Calculated properties

We ran HSE06 on the (01-13) beta-NiO2H2 surface (terminated by H (out of NiH2), with O, NiH (out of NiH2) and O beneath, from the bulk band edges) and found that its E_vac − E_VBM is 5.07 eV.
We ran r²SCAN on a neutral vacancy on the Au sublattice in orthorhombic Au3Pd7Mn2 (Fmmm) (Au-rich growth, Wyckoff site 4b at x = 0, y = 0, z = 0.5) and found that its formation energy without structural relaxation is 1.61 eV and its ΔM_net is 0.0 μB.
When the (10-11) rhombohedral Al8ScCa3 surface (R3m) (terminated by a half-occupied layer of Al, with Ca, 3 Al, Ca, Al and Sc beneath) is calculated with r²SCAN, the vacuum work function is 3.38 eV.
When the (0001) rhombohedral Ti8C5 surface (R-3m) (terminated by 4 Ti, with 4 C beneath) is calculated with r²SCAN, the vacuum work function is 4.70 eV.
When the (100) Sc2ZnO4 spinel surface (terminated by a half-occupied layer of Zn, with Sc2O4 beneath, from the bulk band edges) is calculated with HSE06, the E_vac − E_VBM is 6.62 eV.
We ran r2SCAN with HSE06 band edges on a vacancy on the H sublattice in monoclinic RbHSO4 (Pc) (2a position (0.0, 0.43, 0.3), optimal growth conditions for forming this defect) (remark: further charges may be stable) and found that its defect formation energy ΔH_D,q (q = 0, E_F = E_V) is 0.39 eV and its defect formation energy ΔH_D,q (q = -1, E_F = E_V) is 3.44 eV.
We ran r²SCAN on the (111) cubic ZnGd3O surface (Pm-3m) (terminated by a half-occupied layer of O, with Gd3Zn beneath) and found that its vacuum work function is 3.56 eV.
When the (110) tetragonal Al2ZnGeN4 surface (I-42m) (ZnGeN2-terminated, with N beneath and, on the other side, N-terminated, with 2 Al beneath) is calculated with r²SCAN, the average surface energy is 2.26 J m-2, the height of occupied surface states above the valence-band maximum (VBM) is 0.56 eV, the surface LUMO depth below the bulk conduction band minimum is 0.36 eV and the mean tensile surface stress τ (in-plane average) is -0.7 N/m.